crystal & system & functional & remark & ΔE‡_rev [eV] \\
\hline
clean In$_{0.5}$Ga$_{0.5}$As(110) surface & etch step *GaBr + HBr(g) → *GaBr-Br + H (on 1 As), where Br is shared with Ga (HBr splitting its H-Br bond; once the site has reacted with 1 HBr), lateral cell size: 1.46 nm² & r2SCAN+rVV10 & not checked against measurements; a barrierless path may exist; a higher saddle may lie on the way; the alloy is an ordered stand-in; the molecule first splits at other atoms; the saddle covers only a later part of the step; the saddle covers only part of the step & 0.13 \\